DFT results

With HSE, we obtain for the point defect Ga_Cd in CdHg3Se4 (space group I-42m) (1 out of 4) a calculated E_gap (HOMO-LUMO) of 0.000 eV.

Calculations on Cd8S6SeTe (space group R3m) with r2SCAN+D3(BJ)-ATM yield a calculated E_gap (HOMO-LUMO) of 0.132 eV.

Calculations on the point defect S_Se (site 1 of 4) in HfSn3Se8 (space group P-1) (1 out of 16) with DFT-LDA yield a calculated E_gap (HOMO-LUMO) of 0.000 eV.

With DD-PBE0, we obtain for the neutral point defect V_H (site 2 of 2) in HfSeH2 (space group R3m) (32 atoms/cell) a calculated E_gap (HOMO-LUMO) of 0.000 eV.

With GGA-PBEsol, we obtain for the point defect O_Si in C40 CrSi2 (1 out of 18) a calculated E_gap (HOMO-LUMO) of 0.000 eV.

With DD-r2SCANH, we obtain for Br substituting for O (site 1 of 2) in SiO2 (space group P6322) (1 in 24) a calculated E_gap (HOMO-LUMO) of 4.555 eV, a total magnetic moment per cell of 1 μ_B and a largest on-site spin moment of 0.202 μ_B.

With GGA-PBEsol, we obtain for the point defect C_N in Ga4NAs2Sb (space group I-4) (1 out of 4) a calculated E_gap (HOMO-LUMO) of 0.000 eV.

Calculations on a neutral Rb vacancy in KRbU2O6 (space group Fm-3m) (40-atom cell) with HSE yield a calculated E_gap (HOMO-LUMO) of 1.430 eV, a total magnetic moment per cell of 7 μ_B and a largest on-site spin moment of 0.931 μ_B.

With PBEsol+D3(BJ), we obtain for the point defect Cd_Hg (site 2 of 3) in MgHg3Te4 (space group R3m) (Cd doping level: 8.33%) a calculated E_gap (HOMO-LUMO) of 0.178 eV.

Calculations on the point defect Sn_P (site 6 of 6) in In4Ga3P6As (space group Imm2) (1 out of 12) with optB88-vdW yield a calculated E_gap (HOMO-LUMO) of 0.000 eV.

Calculations on the point defect Ag_Cd (site 5 of 7) in Cd7Se6Te (space group R3m) (1 out of 21) with r2SCAN+D3(BJ)-ATM yield a calculated E_gap (HOMO-LUMO) of 0.000 eV.

With r²SCAN, we obtain for the neutral point defect V_Ge (next to 1 Si and 3 Sn) in Sn2GeSi2 (space group P1) (30 atoms/cell) a calculated E_gap (HOMO-LUMO) of 0.000 eV.

With HSE, we obtain for a neutral In vacancy (site 2 of 7) in In7P3As4 (space group R3m) (42-atom cell) (remark: doubtful: a hybrid seldom loses a moment, so this one has probably kept a false state from its start) a calculated E_gap (HOMO-LUMO) of 0.000 eV, a total magnetic moment per cell of 0.000 μ_B and a largest on-site spin moment of 0.459 μ_B.

With GAM, we obtain for the neutral point defect In_Ga (site 1 of 4) in InGa4NAs4 (space group Cm) (30 atoms/cell) a calculated E_gap (HOMO-LUMO) of 0.000 eV.

With MS1, we obtain for the point defect Ir_Al in zinc-blende AlP (space group F-43m) (1 out of 27) a calculated E_gap (HOMO-LUMO) of 0.000 eV.

With TM, we obtain for the neutral point defect V_Ge (site 1 of 3) in SiGe (space group P63mc) (36 atoms/cell) (remark: doubtful: the moment doesn't fit the electron count, so bands are partly filled on this k-mesh) a calculated E_gap (HOMO-LUMO) of 0.000 eV.

With DD-r2SCANH, we obtain for RaCuB2O5 (space group C2) a calculated E_gap (HOMO-LUMO) of 5.423 eV and a largest on-site spin moment of 0.797 μ_B.

Calculations on a neutral S-on-Mo antisite in Sn2WMo2S10 (space group P1) (30-atom cell) with rVV10 yield a calculated E_gap (HOMO-LUMO) of 0.000 eV.

Calculations on the neutral point defect Ga_i in WGa4 (space group Im-3m) (25 atoms/cell) with GGA-PBEsol yield a calculated E_gap (HOMO-LUMO) of 0.000 eV.

With DFT-LDA, we obtain for Ga3Al2N2P3 (space group Cm) a calculated E_gap (HOMO-LUMO) of 0.160 eV.

With AM05, we obtain for the point defect Al_Cd (next to 4 S) in Cd2Zn3S3Se2 (space group R3m) (Al doping level: 25%) a calculated E_gap (HOMO-LUMO) of 0.000 eV.

With HSE, we obtain for the neutral point defect V_N (site 2 of 2) in Ga4N3P (space group Pmn21) (32 atoms/cell) a calculated E_gap (HOMO-LUMO) of 0.000 eV.

Calculations on the point defect Mn_Si in wurtzite-derived ZnSiN2 (1 out of 8) with GGA-PBEsol yield a calculated E_gap (HOMO-LUMO) of 0.134 eV.

With optPBE-vdW, we obtain for the neutral point defect Au_i in AcAuAsH (space group P3m1) (32 atoms/cell) a calculated E_gap (HOMO-LUMO) of 0.000 eV.